Simulation summary

At the DFT (PBEsol) level, a (10-10)-oriented surface of NiAs-type ScTe (t_film = 14.0 Å) shows a DOS near EF (about ±0.2 eV) of 0.746 states/eV per atom. At the Stillinger-Weber (force field) level, ordered Cd0.5Hg0.5Se (space group Pmn2_1) shows a mean atomic volume of 27.9 A^3/atom. At the PBE+D3(BJ) level, a neutral antimony self-interstitial (Sb(i)) in ordered Sb2Se1.5Te1.5 (space group P-1) (30-atom simulation cell) shows a max. displacement of host atoms of 1.214 Å. According to RPBE, a (100)-oriented surface of CaPd2As2 (space group I4/mmm) (t_film = 8.7 Å) has an E_vac − EF of 4.00 eV. According to DFT-LDA, a (100)-oriented surface of NbAsP (space group C2/m) (t_film = 16.1 Å) (remark: doubtful: it includes the strain energy of another functional's geometry) has a specific surface energy of 1.83 J m-2. According to PET-OMat-S (machine-learned potential), MnIrB4 (space group Pmm2) has a Hill shear modulus of 147.9 GPa, a Hill Young's modulus EH of 376.7 GPa, a ν (Hill average) of 0.273, a longitudinal wave velocity of the polycrystalline aggregate of 7.116 km/s, a speed of sound (shear waves, polycrystal) of 3.975 km/s and a θD from elastic constants of 643.5 K. According to optB86b-vdW, Ca3Ag3PAs2 (space group P3) has a computed gap between the highest occupied and lowest unoccupied levels of 0.027 eV. At the DFT (PBE) level, a (100)-oriented surface of ordered Mg0.5Zn0.5Te (space group Pmn2_1) (t_film = 4.5 Å) shows a conduction band minimum below the vacuum level of 2.98 eV. At the DFT-LDA level, the (11-20) surface of Hg2PBr (space group R3m) (6.5 Å film) shows a specific surface energy of 0.34 J m-2. According to EAM (force field), a (111)-oriented surface of Co3Cu (space group Pm-3m) (t_film = 8.2 Å) has a specific surface energy of 1.84 J m-2. At the DFT (PBEsol) level, CdPbO2 (space group P21/m) shows a lattice parameter a of 5.197 Å, a lattice constant b of 3.956 Å, a cell length c of 7.387 Å, a mass per unit volume of 7.803 g/cm³, a ⟨dNN⟩ of 2.198 Å and a β (conventional cell) of 99.80 deg. According to DFT (PBE), ordered Ge0.75Si0.25 (space group P6_3mc) has a computed gap between the highest occupied and lowest unoccupied levels of 0.071 eV. At the optB88-vdW level, the (10-10) surface of Ta2NbC3 (space group P-3m1) (5.5 Å film) shows an E_vac − EF of 4.16 eV. At the DFT (PBEsol) level, cobalt-site copper (Cu(Co)) (site 1 of 2) in alpha-Co2Si (1-in-16 replacement) shows a DOS near EF (about ±0.4 eV) of 0.924 states/eV per atom, a spin polarization near EF of -7.55 %, a total magnetic moment per cell of 3.721 μB and a maximum site-projected spin moment of 0.371 μB. At the DFT (PBE) level, a (0001)-oriented surface of 1T-Li2MnO2 (t_film = 5.2 Å) shows a maximum site-projected spin moment of 4.362 μB. According to DFT (PBEsol), indium-site cadmium (Cd(In)) in ordered Sc0.5In0.5N (space group I4_1/amd) (doped with 12.5% cadmium) has a lattice parameter a of 4.572 Å, a cell length c of 9.141 Å, a mean dopant–neighbour distance over the 6 closest atoms of 2.359 Å and a lattice volume change on a per-atom basis of 0.169 %. At the DFT (PBEsol) level, silicon-site indium (In(Si)) in Mn2CdSi (space group P4/mmm) (doped with 12.5% indium) shows a DOS near EF (about ±0.4 eV) of 0.638 states/eV per atom, a spin polarization near EF of -38.69 %, a total magnetic moment per cell of 37.12 μB and a maximum site-projected spin moment of 2.358 μB. At the DFT (PBEsol) level, the (11-20) surface of In2GaAl2P5 (space group R3m) (6.0 Å film) shows an E_vac − E_VBM of 5.49 eV. At the DFT (PBE) level, ordered RuGa0.5Al0.5 (space group P4/mmm) (remark: doubtful: it includes the strain energy of another functional's geometry) shows a formation enthalpy of -0.43 eV per atom. At the DFT (PBE) level, a (110)-oriented surface of chalcopyrite CuAlSe2 (t_film = 7.9 Å) shows a conduction band minimum below the vacuum level of 3.70 eV. According to r2SCAN meta-GGA, SnMgTiTe4 (space group R3m) has a net magnetic moment μ of 0.05 μB per atom. At the DFT (PBE) level, Be5CdO6 (space group Cm) shows a mean atomic volume of 8.4 A^3/atom. In experiments on bulk ZnS (4H, P63mc), the band gap is 3.85 eV. According to RPBE, the (11-20) surface of 4H-ZnS (space group P63mc) (9.6 Å film) has a computed electronic band gap of 2.94 eV. According to DFT (PBEsol), BaAl4 (space group Immm) (under -3% of biaxial strain in the (100) plane) has a DOS near EF (about ±0.4 eV) of 0.300 states/eV per atom. According to r2SCAN meta-GGA, the (0001) surface of ilmenite-type MgGeO3 (space group R-3) (9.2 Å film) has an E_vac − E_VBM of 6.15 eV. At the DFT (PBEsol) level, niobium-site titanium (Ti(Nb)) in C15 NbCr2 (space group Fd-3m) (1-in-8 replacement) (remark: doubtful: it includes the strain energy of another functional's geometry) shows a substitution energy E_sub of -0.43 eV. According to DFT (PBEsol), a (110)-oriented surface of rock-salt LaSb (space group Fm-3m) (t_film = 4.6 Å) has a conduction band minimum below the vacuum level of 3.18 eV. At the DFT (PBE) level, AgScS2 (space group R3m) shows a lattice parameter a of 3.766 Å, a cell length c of 20.63 Å, a mass per unit volume of 4.264 g/cm³, a ⟨dNN⟩ of 2.519 Å and a smallest interatomic separation of 2.434 Å. Experiment gives CsI (Pm-3m) an electron affinity of 0.1 eV. According to DFT (PBE), a (110)-oriented surface of CsCl-type CsI (t_film = 9.9 Å) has a conduction band minimum below the vacuum level of 1.64 eV. At the WC level, silicon-site phosphorus (P(Si)) in β-SiC (1-in-16 replacement) (remark: doubtful: it includes the strain energy of another functional's geometry) shows a substitution energy E_sub of 1.31 eV. At the DFT-LDA level, the (110) surface of Ta (space group Im-3m) (4.6 Å film) shows a DOS near EF (about ±0.2 eV) of 1.471 states/eV per atom. At the optB88-vdW level, Se substituting for P in Ti2NP (space group R-3m) (25% Se) (remark: doubtful: the average over energy may be far from the value at the Fermi level itself, and can even change the other way) shows a DOS near EF (about ±0.4 eV) of 0.466 states/eV per atom.